Simulation summary

(11-26)-oriented Sr4Ti3Nb2O15 surface (No. 166) / r2SCAN (remark: perhaps lowered by a distortion) / surface energy per unit area 1.3 J/m2
(01-12)-oriented Ti4B2N3 surface (No. 164) / r2SCAN / surface energy per unit area 2.2 J/m2
(11-22)-oriented TaP surface (No. 187) / r2SCAN / surface energy per unit area 2.5 J/m2
(130)-oriented CsGaS2-mC16 surface (No. 15) / r²SCAN+rVV10 / surface energy per unit area 0.3 J/m2
(21-30)-oriented Hf5Al3N surface (No. 193) / r2SCAN / surface energy per unit area 2.2 J/m2
(10-12)-oriented KTaO2F surface (No. 152) / r2SCAN / surface energy per unit area 0.7 J/m2
(114)-oriented TaNi2B2 surface (No. 139), non-spin-polarized / PBEsol / surface energy per unit area 3.2 J/m2
(213)-oriented chalcopyrite ZnGeSb2 surface (No. 122) / r2SCAN (remark: may be polar) / surface energy per unit area 0.7 J/m2
(11-20)-oriented W5ReC6 surface (No. 189) / r2SCAN / surface energy per unit area 3.9 J/m2
Sr4IrO6 (R-3c), (11-20) surface / r2SCAN / surface energy per unit area 0.9 J/m2
(102)-oriented NaZn2AlTe4 surface (No. 121) / r²SCAN+rVV10 / surface energy per unit area 0.4 J/m2
(11-21)-oriented LiCd2 surface (No. 180) / r2SCAN (remark: perhaps lowered by a distortion) / surface energy per unit area 0.6 J/m2
(100)-oriented GaSiPN4 surface (No. 9) / r2SCAN (remark: may be polar) / surface energy per unit area 2.1 J/m2
(12-32)-oriented K3Zn7TlSn6Sb10 surface (No. 161) / r2SCAN (remark: may be polar) / surface energy per unit area 0.4 J/m2
(10-1)-oriented Ga4Zr3O12 surface (No. 12) / r2SCAN / surface energy per unit area 1.0 J/m2
(11-23)-oriented TlPbZrNbO6 surface (No. 160) / r2SCAN / surface energy per unit area 0.8 J/m2